DFT results

* monoclinic Al6C3STe2 (space group C2): PET-OMat-S (machine-learned potential) G_Hill 52.12 GPa, VRH-averaged elastic modulus E 131.2 GPa, largest normal-mode wavenumber at the simulation cell's Brillouin-zone center 639.0 cm-1, alloy formation enthalpy from the P-4m2 parent compounds Al2CS and Al2CTe 29.75 meV/atom, VRH Poisson's ratio 0.259, longitudinal sound velocity vl (polycrystalline) 6.523 km s⁻¹
* tetragonal BeCdO2 (space group I-42d), at 12 GPa: r²SCAN+rVV10 mean atomic volume 9.5 Å³ per atom